Simulation summary

Q: What does r2SCAN meta-GGA give for a gallium atom occupying an aluminum lattice site in L21 AlCo₂Zr (1 in 8)?
A: The D(E) averaged from about 0.4 eV below to about 0.4 eV above EF is 0.434 states/eV per atom, the spin polarisation near the Fermi level is 56.69 %, the net μ_spin per cell is 8.003 μB and the max. atomic spin moment ms is 0.796 μB.

Task: estimate the r2SCAN meta-GGA result for the neutral barium vacancy in BaCdS₂ (space group Pnma, #62) (32-atom cell) (remark: doubtful: the cells may be in different spin or electronic states, so their differences needn't come from the stated change).
Answer: calculated largest energy gap near the Fermi level 1.936 eV

Task: estimate the HSE06 hybrid DFT result for an iron atom occupying a cobalt lattice site (site 2 of 4) in Co₈InZr₃ (space group P3m1, #156) (1 in 24) (remark: doubtful: it includes the strain energy of another functional's geometry).
Answer: substitutional energy 0.17 eV

Q: What does r2SCAN meta-GGA give for the neutral nickel vacancy (site 3 of 3) in Al₂Ni₅Zn (space group Cmmm, #65) (32-atom cell)?
A: The mean radial displacement of the defect's first coordination shell (positive outward) is -0.019 Å and the maximum host-atom displacement is 0.126 Å.

Q: What does HSE06 hybrid DFT give for the (110) surface of IrRh3 (space group Pmmm) (4.4 Å film) (remark: doubtful)?
A: The D(E) averaged from about 0.2 eV below to about 0.2 eV above EF is 0.961 states/eV per atom.

Task: estimate the MEAM (force field) result for Ni₄Pt₅ (space group I4/mmm, #139) (remark: without LO-TO splitting).
Answer: highest optical phonon frequency at Γ 218 cm^-1

Task: estimate the GGA-PBEsol result for CoGeW (space group P6̄2m, #189) (remark: without LO-TO splitting).
Answer: highest optical phonon frequency at Γ 309 cm^-1

Task: estimate the GGA-PBEsol result for a (001) surface slab of Al₃Fe₄ (about 10 Å thick ({100} on the underlying cubic axes), with Ga for the outermost Al).
Answer: magnetic moment per atom 1.16 μB/atom

Task: estimate the PET-MAD-S 1.6 (machine-learned potential) result for Cd₃LaMgSr₃ (space group I4/mmm, #139).
Answer: polycrystalline shear wave velocity 1.922 km/s and θD from the mean sound velocity 198.9 K

Task: estimate the HSE06+D3(BJ) result for a neutral S vacancy (site 2 of 5) in Sn4PtS10 (space group P-3m1) (45-atom cell).
Answer: calculated largest energy gap near the Fermi level 1.468 eV and calculated gap between the highest occupied and lowest unoccupied levels 1.468 eV

Q: What does r²SCAN+D3(BJ) give for the neutral selenium vacancy (site 4 of 5) in SSe₇Sn₂Ti₂ (space group P1, #1) (36-atom cell)?
A: The D(E) averaged from about 0.4 eV below to about 0.4 eV above EF is 0.249 states/eV per atom.

Task: estimate the GGA-PBEsol result for a neutral scandium-on-yttrium antisite defect (site 2 of 2) in InN₃ScY (space group C2, #5) (48-atom cell).
Answer: calculated largest energy gap near the Fermi level 1.445 eV and calculated gap between the highest occupied and lowest unoccupied levels 1.445 eV